Computed values

- RbMgCl3(10-10) surface (#194), top layer half a plane of Rb2Cl2, then 2 Cl: r2SCAN+rVV10 outer atoms move out from slab middle (Rb) -0.30 Å, outer atoms move out from slab middle (Cl) -0.07 Å
- MgCdSe2 (P-4m2), (112) surface, ending in MgCdSe2 over MgCdSe2: r2SCAN+rVV10 outer atoms move out from slab middle (Se) 0.18 Å, outer atoms move out from slab middle (Cd) -0.48 Å, outer atoms move out from slab middle (Mg) -0.44 Å
- tr3-CaSi2(0001) surface, top layer half a plane of Ca, then Si: r2SCAN meta-GGA outer atoms move out from slab middle (Ca) -0.20 Å
- V3B2(100) surface (#127), top layer half a plane of V, then B: r2SCAN meta-GGA outer atoms move out from slab middle (V) -0.09 Å